Computed values

IrRhCu6 (space group P-6m2), under 12 GPa pressure; PBEsol; mean atomic volume: 12 Å3/atom
IrRhAl2 (space group P4/mmm), +1% equibiaxial strain in (001); PET-OMat-S (machine-learned potential); mean atomic volume: 14 Å3/atom
Ni4GeSi3 (space group Pm); LDA; mean atomic volume: 12 Å3/atom
Ti5S8 (space group C2/m), -1.2% equibiaxial strain in (001); r2SCAN; mean atomic volume: 18 Å3/atom